DFT results

crystal, symmetry, system, theory, remark, result, experimental value
monoclinic RuNbTi4C3N3, No. 6, -, PET-MAD-S 1.6 (machine-learned potential), -, arithmetic mean of the Voigt and Reuss shear moduli 141.1 GPa; polycrystalline Young's modulus (Hill) 354.7 GPa; maximum zone-centre vibrational frequency of the computational cell 711.2 cm⁻¹; enthalpy of mixing ΔH_mix from the Pm end members Ti4Nb2C3N3 and Ti4Ru2C3N3 -23.80 meV per atom; VRH Poisson's ratio 0.257; polycrystalline longitudinal sound velocity 8.256 km/s, -
trigonal WNbS3Se, No. 156, "neutral S monovacancy (VS) (site 2 of 3), 24-atom cell", PBE+D3(BJ), -, "avg. 1NN radial relaxation around the defect (+ outward, − inward) -0.042 Å; maximum atomic displacement in the host lattice 0.046 Å", -
rhombohedral ordered Ga0.5Al1.5O3, No. 146, "Zr replacing Al (ZrAl) (site 3 of 3), 1 in 12", LDA, -, total spin moment m_s of the cell 0.924 μB, -
monoclinic GeSi2O6, No. 5, "Al replacing Ge (AlGe), 1 in 4", PBEsol, -, substitution energy -1.0 eV, -
trigonal ordered AlP0.5As0.5, No. 156, "neutral Al monovacancy (VAl) (next to 1 As and 3 P), 36-atom cell", PBE, doubtful, total spin moment m_s of the cell 1.072 μB, -
rock-salt vanadium carbide (001), -, 18.5 Å film, PET-OMat-S (machine-learned potential), -, surface energy γ 1.0 J m-2, VC (Fm-3m): mean surface energy 1.35 J/m²
orthorhombic AgBa2Si3, No. 70, -, PBE, -, E_form -0.5 eV per atom, -
Sn3GeO8, Immm, "neutral O vacancy (site 3 of 3), 24-atom cell", HSE06, -, calculated max. energy gap near E_F 1.778 eV; calculated E_LUMO − E_HOMO 1.778 eV, -
Pb3Si5, R3m, -, PBE, -, volume 28 Å³/atom, -
orthorhombic TaTiSi4 (110), No. 22, 4.1 Å film, PBEsol, -, surface energy γ 2.2 J m-2, -
1H-AlCaSi, -, -, PBE+D3, -, mean density of states in a window of roughly ±0.4 eV centred on E_F 0.330 states/eV per atom, -
orthorhombic sodium sulfide (010), No. 62, 6.5 Å film, LDA, doubtful: it includes the strain energy of another functional's geometry, surface energy γ 0.6 J m-2, -
orthorhombic Pd4La2AsP3, No. 38, -, LAK, -, mean density of states in a window of roughly ±0.4 eV centred on E_F 0.291 states/eV per atom, -
tetragonal ScCdZnCuS4, No. 82, -, PBE, -, electron effective mass m* 0.33 m_e, -
chalcopyrite copper gallium diselenide (110), -, 6.0 Å film, PET-OMat-S (machine-learned potential), -, surface energy γ 0.3 J m-2, -
ZnCd3Se4, P-43m, -, WC, doubtful: it includes the strain energy of another functional's geometry, E_form -0.6 eV per atom, -
delta-molybdenum mononitride, No. 186, "Sn replacing Mo (SnMo) (site 2 of 2), 1 in 16", PBEsol, -, substitution energy 4.9 eV, -
trigonal AlInCu2O4 (10-10), No. 164, 5.3 Å film, PBEsol, -, E_vac − E_VBM 5.0 eV, -
InAlAsSb, R3m, "(11-20) surface, 4.4 Å film", PBE, -, conduction band minimum below the vacuum level 3.7 eV, -
La2HgPbSi2, Imm2, "(010) surface, 6.8 Å film", PBEsol, -, surface energy γ 0.8 J m-2, -
HfSTe, -, "Bi substituting for Te in a sheet, 25% Bi", RPBE, doubtful, work function Φ 4.7 eV, -
hexagonal ordered Si0.5Sn0.5 (0001), No. 194, "20.7 Å film, hydrogen-capped", PBEsol, -, conduction band minimum below the vacuum level 4.1 eV, -
orthorhombic ordered CdS0.8Se0.2 (100), No. 44, 6.2 Å film, PBEsol, -, surface energy γ 0.4 J m-2, -
orthorhombic Mo2WNbS8, No. 25, -, rev-vdW-DF2, -, calculated E_g 0.0 eV, -
rhombohedral Al3MgSi8, No. 166, -, PBEsol, -, c33 127.0 GPa; c44 39.87 GPa; maximum zone-centre vibrational frequency of the computational cell 420.2 cm⁻¹; enthalpy of mixing ΔH_mix from the R-3m end members MgSi2 and AlSi2 12.10 meV per atom; VRH Poisson's ratio 0.246; polycrystalline longitudinal sound velocity 7.348 km/s, -
trigonal InAgAu3 (11-20), No. 156, 6.9 Å film, PBE+D3(BJ), -, work function Φ 4.6 eV, -
hexagonal tungsten carbide (11-20), -, 7.3 Å film, PBE, -, surface energy γ 3.8 J m-2, WC (P-6m2): mean surface energy 2.8 J/m²
tetragonal ScCuSe2 (110), No. 122, 8.0 Å film, PBE, -, E_vac − E_VBM 5.8 eV, -
orthorhombic CuAgAs2Te2 (100), No. 31, 4.4 Å film, PET-OMat-S (machine-learned potential), -, surface energy γ 0.2 J m-2, -
rhombohedral GaAlSc2O6, No. 146, -, PBEsol, -, arithmetic mean of the Voigt and Reuss shear moduli 87.45 GPa; polycrystalline Young's modulus (Hill) 227.3 GPa; maximum zone-centre vibrational frequency of the computational cell 664.9 cm⁻¹; enthalpy of mixing ΔH_mix from the R3c end members ScAlO3 and ScGaO3 4.624 meV per atom; VRH Poisson's ratio 0.300; polycrystalline longitudinal sound velocity 8.151 km/s, -
B20 nickel monosilicide (001), No. 198, 8.9 Å film, LDA, -, surface energy γ 1.2 J m-2, -
monoclinic Te2S, No. 5, -, MACE-MPA-0+D3(BJ) (machine-learned potential), doubtful: this method may have relaxed the cell to another structure than the given one, volume 26 Å³/atom, -